a shorted capacitor of polar (Pca21) Hf0.5Zr0.5O2 (001) between RuAl(110) electrodes, 8 cation planes thick, ordered alloy, CsCl-type RuAl strained to fit the film, abrupt single-domain model, polarization counted from cubic fluorite, with 1/2 O added and 1/2 H added for each outermost cation at its top interface, at the top electrode
functional: PBEsol on r²SCAN+rVV10 geometries
remark: the same calculation in r2SCAN+rVV10 missed its lab check; includes any change in the interface's bonding
Δφ_Bn on switching P from pointing toward the electrode to pointing away from it: -0.25 eV

ferroelectric Pca2_1 HfO2(001) film sandwiched between W(110) electrodes under short-circuit conditions, 8 cation planes thick, bcc W strained to fit the film, abrupt single-domain model, polarization counted from cubic fluorite, with 1/2 H added for each outermost cation at its top interface, at the bottom electrode
functional: LDA on r²SCAN+rVV10 geometries
remark: the same calculation in r2SCAN+rVV10 missed its lab check; includes any change in the interface's bonding
Δφ_Bn on switching P from pointing toward the electrode to pointing away from it: -0.43 eV